When the (010) facet of CuMgVO4 (Cmcm) (2 O termination above Cu) is calculated with r2SCAN meta-GGA, the outward relaxation of surface O atoms relative to the slab center is 0.04 Å. We ran r2SCAN with HSE06 band edges on O on N's site in Ca3B2N4 (Pnnm) (site 4g at 0.44 0.73 0, in the growth that favours it most) (remark: further charges may be stable) and found that its defect formation energy at mid-gap is 0.60 eV. When vacancy-assisted diffusion of substitutional Si on Hf sites in monoclinic hafnium dioxide (4- charge state) is calculated with RPA+ on r2SCAN's orbitals (remark: this method missed its lab check), the ΔE_m ([1 -1 -1] direction) is 4.84 eV. We ran r2SCAN meta-GGA on Sr3YRhO6 (R-3c) and found that its volume per atom is 14.2 Å3/atom.